Simulation summary

TaN in Fm-3m, randomly placed O atoms on N sites, 12.0 per 100 lattice sites, or 24% of the N sites
functional: r²SCAN on PBEsol geometries
remark: the perfect host distorts too; the lattice partly rebuilt itself on relaxing; a cell changed shape, which a film might not allow
Fermi-level DOS per atom: 0.25 states/(eV atom)

Si₀.₅Ge₀.₅(100) with each Si–Ge dimer capped by OH at Si and H at Ge, alternating sides along the row, etch step (*Ge)(*GeH)(*Si)Si(OH) + HF(g) + HF(g) → (*GeH)(*Si)SiF(OH) + *GeH + HF(g) (HF breaking the Si-Ge back bond, with a second HF as the proton's relay), Si site with initial bond lengths Si–O 1.66 Å, Si–Si 2.36 Å, Si–Ge 2.39 and 2.47 Å, cleavage of the 2.39 Å bond, 1.22 nm² surface cell
functional: r²SCAN+rVV10
remark: one random arrangement of the alloy
out-of-plane dipole change per cell at the transition state (relative to the surface before reaction, positive outwards): -0.58 e Å
partial atomic charge (Hirshfeld) of the reacting Ge in the transition structure: 0.05 e
partial atomic charge (Hirshfeld) of the reacting Si in the transition structure: 0.23 e
Δμ per cell along the outward normal (final minus initial surface, any gaseous product removed): -0.11 e Å

non-crystalline In–Ga–Zn oxide with [In]:[Ga]:[Zn] = 4:2:3, In atom (bonded to 5 O; to 6 O without the defect; 2.44 Å from the defect) at an O vacancy (charge 0; the missing O was bonded to 4 In; nearest metals In at 2.2 Å, In at 2.2 Å, In at 2.4 Å, In at 2.4 Å and In at 3.1 Å)
functional: r2SCAN meta-GGA
remark: such values missed their lab check, which had only other elements; a learned potential made the glass
indium-115 quadrupolar coupling C_Q: 373 MHz
asymmetry parameter η of the electric field gradient tensor: 0.09

H-terminated Si(001)-(2×1) under +1.5% in-plane strain, reaction H* + H* → H2(g) (recombinative desorption) at the two atoms of one dimer (Si-H and Si-H), 2.44 nm² surface cell
functional: HSE06-D3(BJ)//r²SCAN+rVV10 with a ωB97M-V cluster correction
remark: not checked against measurements
overall reaction energy, products separated: 2.30 eV
E_rxn, adsorbed final state, no desorption: 2.23 eV
E_des of the gaseous product: 0.07 eV

amorphous InGaZnO4 of low density (4.75 g/cm³), O atom (bonded to 2 Ga and 1 Zn; 3.23 Å from the defect) at interstitial H (charge +1; as a hydroxyl; nearest metals Zn at 2.6 Å, In at 2.6 Å, In at 2.7 Å, Ga at 3.3 Å and Ga at 3.6 Å)
functional: LAK on r²SCAN geometries
remark: such values missed their lab check; a learned potential made the glass; includes a lasting rearrangement of the glass
¹⁷O NMR quadrupolar coupling parameter C_Q: 3.66 MHz

orthorhombic Al2 Au3 Sr1 in Pnma, #62, r2SCAN-optimized geometry with lattice parameters b < c < a
functional: PBEsol + Boltzmann transport with a constant mean free path
remark: the same calculation in r2SCAN missed its lab check
Hall carrier density at 295 K from the absolute value of the average Hall coefficient: 1.55 ×10²² cm⁻³
μ_H(295 K) per nm of mean free path: 1.87 cm2/V·s

AlF₂I(ads) on Al₃Ta(110) with Al termination
functional: rev-vdW-DF2
remark: this method missed its lab check on binding energies
harmonic Gibbs free energy of adsorption at 10 Pa and 200 °C: -1.15 eV
harmonic Gibbs free energy of adsorption at 10 Pa and 300 °C: -0.88 eV
harmonic Gibbs free energy of adsorption at 10 Pa and 400 °C: -0.60 eV

one added water molecule (whole or as two hydroxyls) in amorphous In-Zn oxide (In:Zn = 1:2), at a site beside a void where it rests at charge 0 as two hydroxyls, with O bonded to Zn at 2.07 Å, Zn at 2.09 Å, In at 2.19 Å, and O bonded to Zn at 2.17 Å, In at 2.20 Å, Zn at 2.21 Å, Fermi level at the conduction band minimum, against water vapour
functional: HSE06 (relaxed in HSE06)
remark: a learned potential made the glass; not checked against measurements, and a related check on crystals missed; without dispersion; one site in one model
E_form, charge state 0: -0.71 eV

gaseous GeCl2(OMe2)⁻, doublet, in loosely held pieces, anion of: dichloro(dimethyl ether)germanium
functional: ωB97X-D3(BJ)
shortest Ge–Cl interatomic distance: 2.316 Å
distance between Ge and O: 5.034 Å

bare bixbyite In₂O₃(111) surface, ligand transfer O* + BF3 → O-BF2* + F*, which hands F to a top In atom (originally bonded to 5 O), 1.78 nm² surface cell
functional: r²SCAN+rVV10
atomic charge of the reacting In atom at the transition state from Bader analysis: 1.95 e
atomic charge of the reacting O atom at the transition state from Bader analysis: -1.51 e
atomic charge of the reacting B atom at the transition state from Bader analysis: 2.48 e
atomic charge of the reacting F atom at the transition state from Bader analysis: -0.78 e

gaseous SnMe(NH2)3, name: triamido(methyl)tin
functional: ωB97M-V without VV10//ωB97X-D3(BJ)
molecular dipole moment: 1.30 D

reaction Ru(chd)* → Ru(cyclo[CH2CHCHCHCHCH])* + H* on Ru/Si-terminated CsCl-type RuSi(110), chd: 1,3-cyclohexadiene
functional: harmonic transition-state theory on r²SCAN+rVV10//rev-vdW-DF2
remark: the same calculation in rev-vdW-DF2 missed its lab check on barriers; the barrier may be too low, as DFT didn't follow the whole path
log10 of the forward rate coefficient in s⁻¹ at 200 °C: 9.9
log10 of the forward rate coefficient in s⁻¹ at 300 °C: 10.5
log10 of the forward rate coefficient in s⁻¹ at 400 °C: 10.9
common logarithm of the rate constant of the back reaction in s⁻¹ per site, at 300 °C and unit coverages: 9.6

aqueous conversion of [Au(C2H5NO2)(OH)(H2O)2]²⁺ (square planar, singlet, ligand bound by 1 amine N, protonated at carboxyl O) to [Au(C2H5NO2)(OH)(H2O)]²⁺ (square planar, singlet, ligand bound by 1 amine N and 1 carboxyl O, protonated at carboxyl O), balanced by liquid water; ligand, in any protonation state: glycinate
functional: PBE0-D3(BJ)/SMD//B3LYP-D4 with no outer waters
remark: not checked against measurements
standard Gibbs energy difference (products − reactants) at 25 °C: -0.4 kJ mol⁻¹

orthorhombic In2 Ir1 Sr1 in Cmcm, #63, r2SCAN-relaxed structure, a < c < b
functional: r²SCAN+SOC
⟨v_F⟩: 5.48 ×10⁵ m/s

the reaction CH3* → CH2* + H* on Al/Sc-terminated Al3Sc(111)
functional: rev-vdW-DF2
transition-state C–H bond length for the bond being broken: 1.59 Å
magnitude of the imaginary vibrational wavenumber at the saddle point, slab kept rigid: 1202 cm-1
net atomic Bader charges summed over the adsorbate in the transition state: -1.44 e
zero-point energy contribution to the forward activation barrier: -0.17 eV

monoclinic HfO2 in P21/c, F on O's site next to N on O's site, charge 0, on the O site with 3 Hf at 2.04 to 2.14 Å and the O site with 4 Hf at 2.14 to 2.25 Å, atom: N with 4 Hf at 2.11 to 2.19 Å, 1 F at 2.54 Å and 3 O at 2.63 to 2.72 Å, part of the defect
functional: r²SCAN ΔSCF
remark: such values missed their lab check
N 1s binding energy minus that of nitrogen substituting for oxygen in charge state -1: 0.37 eV
initial-state contribution to the N 1s core-level shift relative to substitutional N on the O site in charge state -1: 0.36 eV
final-state screening term in ΔE_B(N 1s) relative to N_O(q = -1): 0.01 eV

diamond-cubic germanium, point defect Mo(Ge), N↑ − N↓ equivalent to 2 μB at q = 0 and 1 μB at q = -1
functional: DD-r²SCAN
remark: the spin is unsure; one charge would lose its carrier to a band; such values missed their lab check
emission FWHM at 0 K for hole capture in charge state -1: 0.09 eV

polar o-HfO₂ with 6.25% of the cations replaced by Ce, biaxially strained (-1%) (111) film, single Hf₃₀Ce₂O₆₄ SQS, coherent polarization reversal through the tetragonal structure
functional: DFT (PBEsol)
remark: the same calculation in r2SCAN+rVV10 missed its lab check; real films switch at far lower fields
intrinsic E_c from the steepest slope of the path (forward): 14.9 MV/cm
intrinsic switching field from the maximum slope of the energy path, backward: 15.1 MV/cm

trigonal tantalum hemicarbide (Ta₂C) in P3̄m1, #164, Cu diffusing by the vacancy mechanism, on the Ta sublattice, in a pair with one Ta vacancy
functional: optB86b-vdW on r²SCAN geometries
remark: the same calculation in r2SCAN missed its lab check
diffusion activation energy at constant vacancy concentration: 2.17 eV

gaseous WCl5(NHMe), name: pentachloro(methylamido)tungsten
functional: ωB97M-V//ωB97X-D3(BJ)
contribution of nitrogen 2p atomic orbitals to the molecular orbital that loses an electron on vertical ionization: 48 %
contribution of chlorine 3p atomic orbitals to the molecular orbital that loses an electron on vertical ionization: 32 %
contribution of tungsten 5d atomic orbitals to the molecular orbital that loses an electron on vertical ionization: 9 %
contribution of hydrogen 1s atomic orbitals to the molecular orbital that loses an electron on vertical ionization: 7 %
hole-orbital RMS radius (vertical ionisation): 2.0 Å

first transition state in the aqueous cleavage of the Ti-N bond of Ti(OOH)(OH)2-NHTi(OH)3 (a cluster model of titanium nitride in peroxide) by HCl, 3 further explicit waters, etchant at 1 mol/L, its parts already together, a path on which the metal first binds the new group; at this point: Ti-Cl forms
functional: ωB97M-V/SMD//B3LYP-D4
Ti-N WBO (bond to leaving group): 0.51
IAO partial charge of the central Ti: 1.38 e
IAO charge on the leaving N: -0.95 e
Wiberg bond index (WBI) for the incipient Ti–Cl bond: 0.12

initially bare bixbyite Y₂O₃(111) surface at an adsorbed HF coverage of 9.3 nm⁻², 1.94 nm² surface cell
functional: r²SCAN+rVV10
remark: a rebuilt layer, which a real surface needn't reach
mean QTAIM (Bader) atomic charge of added H bonded to 1 O: 0.61 e
mean length of the H-O bonds formed by added H with O coordination number 1: 0.973 Å

the reaction MoO(CH3)Cl2* → Mo(CH3)Cl2* + O* on Mo(110)
functional: harmonic transition-state theory on RPBE//rev-vdW-DF2
remark: a bond is so stretched that an adsorbate may be little more than its pieces; an earlier saddle may be higher; further bonds break past the saddle
log10 of the forward rate coefficient in s⁻¹ at 200 °C: 10.4
log10 of the forward rate coefficient in s⁻¹ at 300 °C: 10.9
log10 of the forward rate coefficient in s⁻¹ at 400 °C: 11.2

hydrogenated amorphous silicon carbonitride (SiCN:H) with 39% H (modelled as Si36N22C28H54), reaction Si-CH3 + H2S → Si-SH + CH4 of one molecule with one Si-CH3 bond, at one 1.87 Å bond picked as typical, with the attacked Si bonded to 1 H and 3 C, and the leaving C to 3 H and 1 Si at angles of 105°, 113° and 114° to the bond
functional: rev-vdW-DF2 on r²SCAN+rVV10 geometries
remark: the same calculation in r2SCAN+rVV10 missed its lab check on reaction energies; the glass is a bond-switching model
E(reacted glass) + E(gas-phase by-product) − E(pristine glass) − E(gas-phase reactant): -0.82 eV